Computed values

tetradymite-type Sb2Te2Se; BLYP (remark: it relaxed far from the starting structure); formation energy -0.15 eV atom⁻¹
hexagonal Yb2Ni12P7 (No. 174); DFT-PBE; formation energy -0.74 eV atom⁻¹
orthorhombic Re2O7 (No. 19); r²SCAN+rVV10, corrected for spin-orbit coupling; formation energy -1.63 eV atom⁻¹ [expt.: formation enthalpy -1241 kJ/mol]
Na2SrGeS4 (R3c); DFT-PBEsol; formation energy -1.21 eV atom⁻¹